* interstitial H near the Si3N4/GaN interfaces on both polar faces, 5.4 Å into the GaN from interface 2, the N face, (000-1), of GaN against Si3N4, bonded to 1 Ga + 1 N at charge +1, bonded to 3 Ga at charge -1: DFT-HSE06 (remark: one site in one model; shallow levels aren't counted) lowest-energy charge state with the Fermi level at the GaN valence band edge 1 e, stable charge state at the CBM of GaN -1 e
* threefold-coordinated N with a dangling bond (bonded to three Ga) near SiO2/GaN interfaces on polar GaN faces, 1.0 Å into the GaN from interface 2, the N face, (000-1), of GaN against SiO2: DFT-r2SCAN (remark: one site in one model; shallow levels aren't counted) lowest-energy charge state with the Fermi level at the GaN valence band edge 0.00 e, stable charge state at the CBM of GaN -1 e
* interstitial H in the near-interface region of the Al2O3/GaN(0001) system, 5.1 Å into the amorphous Al2O3 from interface 1, the Ga face, (0001), of GaN against Al2O3, bonded to 1 O at charge +1, bonded to 1 Al at charge -1: DFT-HSE06 (remark: one site in one model; shallow levels aren't counted; includes a wider rearrangement of the stack) lowest-energy charge state with the Fermi level at the GaN valence band edge 1 e, stable charge state at the CBM of GaN -1 e
* an N dangling bond (backed by three Ga) near the interface of Al2SiO5 on GaN(0001), 1.2 Å into the GaN from interface 2, the N face, (000-1), of GaN against Al2SiO5: DFT-HSE06 (remark: one site in one model; shallow levels aren't counted) lowest-energy charge state with the Fermi level at the GaN valence band edge 0.00 e, stable charge state at the CBM of GaN -1 e